Computed values

ZrTa7C8 (I4/mmm), -1.2% biaxial strain in the (001) plane by MACE-MPA-0 (machine-learned potential) => E$_{strain}$ 8.628 meV per atom, average in-plane stress (σ$_{xx}$ + σ$_{yy}$)/2 (tensile > 0) -10.40 GPa
monoclinic Ge$_{3}$Si$_{3}$N$_{8}$ (Pm), uniaxial [001] strain of +1% by MACE-MPA-0 (machine-learned potential) => E$_{strain}$ 0.898 meV per atom, σ (uniaxial, tension positive) 2.485 GPa
Hf2ZrTiO8 (Cmmm), +1.2% biaxial strain in the (010) plane by GGA-PBEsol => E$_{strain}$ 5.572 meV per atom, average in-plane stress (σ$_{xx}$ + σ$_{yy}$)/2 (tensile > 0) 6.433 GPa
β′-MoO$_{3}$, under biaxial strain of -1% in the (001) plane by GGA-PBEsol => E$_{strain}$ 0.806 meV per atom, average in-plane stress (σ$_{xx}$ + σ$_{yy}$)/2 (tensile > 0) -0.983 GPa